DFT results

| Crystal | Space group | System | Functional | Remark | Result | experiment |
|---|---|---|---|---|---|---|
| O<sub>12</sub>Sc<sub>4</sub>Zr<sub>3</sub> | No. 1 | holes | r²SCAN+SOC | The holes are so heavy that they may hop rather than move in bands, which the calculation assumes | highest power factor over relaxation time (300 K) 9.5 ×10¹⁰ W/(m K² s); highest power factor over relaxation time (600 K) 12 ×10¹⁰ W/(m K² s); highest power factor over relaxation time (900 K) 12 ×10¹⁰ W/(m K² s) | - |
| Sc2MoMn3 | C2/m | - | r²SCAN+SOC | - | orbital moments (spins along [1 0 −0.04], Sc) -0.002 μB; orbital moments (spins along [1 0 −0.04], Mo) 0.009 μB; orbital moments (spins along [0.33 0 1], Sc) -0.001 μB; orbital moments (spins along [0.33 0 1], Mo) 0.005 μB | - |
| Fe$_{66}$B$_{22}$Co$_{7}$Zr$_{5}$ metallic glass | - | - | r²SCAN | a learned potential made the glass; the density missed its lab check | Young's modulus 157.796 GPa; mean coordination by solid-angle shells 12.135; mean bond length by solid-angle shells 2.492 Å | - |
| post-perovskite GeMgO<sub>3</sub> | No. 63 | Ge-on-Mg antisite defect, in the growth that favours it most | r²SCAN with HSE06 band edges | further charges may be stable | formation energy with Fermi level at valence band top (charge 0) 1.59 eV | - |
| ClOV | No. 59 | - | r²SCAN0 | - | energy of formation -2.7 eV/atom | formation enthalpy = -149 kcal/mol |
| BaSi<sub>2</sub>Y | No. 63 | - | r²SCAN | - | field gradient Vzz (Ba) -11.4 ×10²¹ V/m²; field gradient's asymmetry (Ba) 0.46; quadrupole coupling size (Ba) 65.3 MHz; highest NQR line (Ba) 33.8 MHz; field gradient Vzz (Y) 4.44 ×10²¹ V/m²; field gradient's asymmetry (Y) 0.92 | - |
| Mo<sub>2</sub>Se<sub>6</sub>W | No. 156 | - | r²SCAN+SOC | - | valence spin splitting 500 meV | - |
| MoS<sub>4</sub>Se<sub>4</sub>W<sub>3</sub> | No. 156 | - | r²SCAN+SOC | The undoped crystal's own electrons and holes change the coefficient by 10 μV/K or more up to 10¹⁹ per cm³ at 900 K, and the second set's often at heavier doping and lower temperature too. Those values hang on the gap, and on giving electrons and holes the same relaxation time. r2SCAN usually makes a gap too narrow. HSE06 gives these bands a gap of 0.95 eV | undoped Seebeck coefficient (c, 600 K) 462 μV/K | - |
| K2SmMoO4(PO4) | Ibca | at 300 K | r²SCAN | - | frequency below which heat is carried (50%) 118 cm-1 | - |
| Ca2MnFeO5 | Pnma | - | r²SCAN+SOC | - | orbital moments (spins along b, Fe) 0.017 μB; orbital moments (spins along a, Mn) -0.002 μB; orbital moments (spins along a, Fe) 0.018 μB | - |
| Rb<sub>4</sub>CmF<sub>10</sub> | No. 2 | - | r²SCAN | - | site moments (Cm) 5.02 μB | - |
| As<sub>2</sub>Mn<sub>4</sub>Zr | No. 136 | - | r²SCAN+SOC | - | orbital moments (spins along c, Zr) 0.007 μB; orbital moments (spins along c, Mn) 0.025 μB; orbital moments (spins along a, Mn) 0.018 μB | - |
| layered perovskite BaIn<sub>2</sub>La<sub>2</sub>O<sub>7</sub> | - | La-on-Ba antisite defect, in the growth that favours it most | r²SCAN with HSE06 band edges | - | formation energy with Fermi level at valence band top (charge +1) -1.90 eV; formation energy with Fermi level at valence band top (charge 0) 2.17 eV | - |
| Cl<sub>6</sub>CuEuK<sub>2</sub> | No. 2 | - | r²SCAN+U+rVV10 | - | spin polarisation of current 100 % | - |
| olivine-type Mg2SiS4 | Pnma | Mg on Si's site | r²SCAN with HSE06 band edges | - | transition level above valence band (+3/+2) 0.20 eV | - |
| Ca3N2 | R-3c | - | HSE06+SOC | - | undoped conductivity over relaxation time (900 K) 0.00041 ×10¹⁸ per Ω m s | - |
| Bi6GeTe10 | R-3m | - | HSE06+SOC | - | undoped Seebeck coefficient (600 K) 1 μV/K | - |
| 15R-SZn | - | holes | HSE06+SOC | - | highest power factor over relaxation time (300 K) 9.3 ×10¹⁰ W/(m K² s) | - |
| AuNiTaTi | No. 99 | - | r²SCAN | - | field gradient Vzz (Au) -16.9 ×10²¹ V/m²; field gradient's asymmetry (Au) 0.00; quadrupole coupling size (Au) 223 MHz; highest NQR line (Au) 112 MHz | - |
| Al<sub>4</sub>CO<sub>4</sub> | No. 36 | Al-on-C antisite defect | r²SCAN with HSE06 band edges | further charges may be stable | transition level above valence band (+2/+1) 2.11 eV; transition level below conduction band (+2/+1) 3.07 eV | - |
| LiN<sub>3</sub>Pu<sub>2</sub> | No. 71 | - | r²SCAN | - | site moments (Pu) 3.67 μB | - |
| F<sub>6</sub>Rb<sub>5</sub> | No. 12 | - | r²SCAN | - | spin wave stiffness 117 meV Å²; exchange stiffness 0.17 pJ/m | - |
| cubic LaSe(100)/cubic Bi<sub>12</sub>SiO<sub>20</sub>(100) interface | - | - | r²SCAN+rVV10 with HSE06 band edges | this method failed a lab check: a barrier's change between two metals on one substrate | electron barrier 0.07 eV | - |
| CuGe<sub>4</sub>Hf<sub>2</sub> | No. 63 | conduction electrons | r²SCAN+SOC | The undoped crystal's own electrons and holes change the coefficient by 10 μV/K or more up to 10²⁰ per cm³ at 300 K, up to 10²¹ at 600 K and up to 10²¹ at 900 K, and the second set's often at heavier doping and lower temperature too. Those values, of which some even have their sign reversed, hang on the overlap, and on giving electrons and holes the same relaxation time | Seebeck coefficient at 900 K (doping 1e+18 per cm³) 12 μV/K | - |